Computed values

According to DD-RSH-CAM, Er on B's site in BN in F-43m has a q_max (stable charge states) of 1 e and a lowest stable defect charge state of 0.00 e.
At the HSE06 level, Gd on Ce's site in ceria (CeO2) in Fm-3m (remark: not checked against measurements) shows a q_max (stable charge states) of 3 e and a lowest stable defect charge state of -1 e.
According to DD-RSH-CAM, the point defect Au_{i} in InAl7N8 in Cm, #8 (ordered phase of the alloy) (remark: a lower state may be missing; a charge may not be stable; a further charge may be stable; this method missed its lab check) has a q_max (stable charge states) of 4 e.
At the r2SCAN with HSE06 band edges level, Au on Zn's site in MgZn7Se8 in F-43m (an ordered alloy, on the 4b site with 4 Se neighbours at a mean 2.47 Å) (remark: a further charge may be stable; this method missed its lab check) shows a q_max (stable charge states) of 0.00 e and a lowest stable defect charge state of -1 e.
According to DD-RSH-CAM, the point defect I_{P} in 3C-GaP (remark: a further charge may be stable) has a q_max (stable charge states) of 2 e and a lowest stable defect charge state of 0.00 e.
At the DD-RSH-CAM level, interstitial P in Si2CN4 in Aea2 (remark: a lower state may be missing; a further charge may be stable; this method missed its lab check) shows a q_max (stable charge states) of 3 e.
At the DD-RSH-CAM level, the point defect P_{i} in 4H-SiC (remark: a lower state may be missing; the guest may have taken a host atom's site; a further charge may be stable; this method missed its lab check) shows a q_max (stable charge states) of 5 e.
At the r2SCAN with HSE06 band edges level, the point defect Cr_{Y} in YAG (Y3Al5O12) (remark: a further charge may be stable; the carriers may be the host's own; a charge may not be stable; this method missed its lab check) shows a q_max (stable charge states) of 2 e.